At the the study of a defect (r2SCAN, against HSE06's band edges, with one trapped carrier's self-interaction removed) level, a Be atom occupying an Al lattice site in Sr8Al12SnO24 in Pm-3m, No. 221 shows a dopant's formation energy in mid-gap of 1.32 eV.
At the r2SCAN+rVV10 level, the (100) surface of MgZnAs2 in P21/c (remark: about 0.4 eV more on a face of like energy) shows a semilocal electron affinity of 3.40 eV and a semilocal ionisation energy of 4.40 eV.
According to r²SCAN, AgCu3O4(10-10) surface in P-6m2, No. 187 (remark: may be polar) has a surface energy of 0.78 J/m².
At the r2SCAN+rVV10 level, La3RhTe3 in I4132, No. 214 shows an energy of formation of -1.34 eV per atom.
At the r2SCAN+rVV10 level, Na3Ca2Th3F18(110) surface in I-43m, No. 217 shows a surface energy of 0.62 J/m².
According to optB86b-vdW, IrS2(0001) surface in P-3m1, No. 164 has a work function of 5.68 eV.
At the r²SCAN level, BaMn4FeGe2Sb in P4/nmm, No. 129 shows an energy of formation of -0.37 eV per atom.
At the r²SCAN level, AgInSnSe2S2(121) surface in Imma, No. 74 (remark: perhaps lowered by a distortion) shows a surface energy of 0.40 J/m².
At the r²SCAN level, AuIn(210) surface in Fm-3m, No. 225 shows a work function of 4.31 eV.
According to a hydrogen-like model (on r2SCAN's band mass), a Cu interstitial defect in ordered Sc0.25Al0.75N in Cmmm, No. 65 (remark: a hydrogen-like estimate) has a defect's donor level, below the conduction-band bottom of 0.01 eV and a defect's deepest level, from the nearer band edge of 0.01 eV.
According to band alignment in G0W0 (on r2SCAN's bands), the (201) surface of HgV2O6 in C2/m has an ionisation energy by G0W0 of 8.44 eV and an electron affinity by G0W0 at the most stable face of 5.02 eV.
According to r²SCAN, HfMnAs2 in P3m1, No. 156 has a net moment of 0.00 μB per atom.
At the r2SCAN+rVV10 level, Mg6SbAsN2 in Pmma, No. 51 shows a bulk modulus of 92 GPa.
At the r²SCAN level, LiY2I3 in I4/mmm shows a density of 4.81 g/cm³, an energy above competing phases of 83 meV/atom and a cohesive energy of 3.39 eV/atom.
According to learned potential, on a structure that it relaxed and DFT didn't, NiFe8Te8(001) surface in Cmm2, No. 35 (slab: large) has an adsorption energy of H by a learned potential, on a structure that it relaxed and DFT didn't of 0.34 eV, an adsorption energy of CO by a learned potential, on a structure that it relaxed and DFT didn't of -0.70 eV and an adsorption energy of H less that of CO by a learned potential, on a structure that it relaxed and DFT didn't of 1.04 eV.
At the an optimally tuned hybrid with spin-orbit coupling level, Zn2Ge3O8 in P4332 shows a theoretical band gap of 5.54 eV.
At the r²SCAN level, LiCuBeAl2S5 in P21, No. 4 shows a net moment of 0.00 μB per atom.
According to r2SCAN+rVV10, PbCd7Be8Te16 in P-4 has a density of 5.70 g/cm³, an energy above competing phases of 55 meV/atom and a cohesive energy of 3.04 eV/atom.
At the r²SCAN level, BiIn16V15O64 in P1, No. 1 shows an energy of formation of -2.17 eV per atom.
According to r²SCAN, YNi4Sb2 in I4/mcm, No. 140 has a volume of 15.9 Å³ per atom.
According to r2SCAN+rVV10, ordered In0.5Ga0.5As in F-43m, No. 216 has an energy of formation of -0.36 eV per atom.
According to r²SCAN, a neutral N monovacancy in Yb2Si5N8 in Cc, No. 9 (N-rich) has a defect formation energy of 3.71 eV.
According to r²SCAN, HfPt5Si in P4/mmm, No. 123 has a bulk modulus of 233 GPa.
According to r2SCAN+U, a neutral O vacancy in Li4ScCr3Si4O16 in P2 (O-rich) has a defect formation energy of 6.06 eV.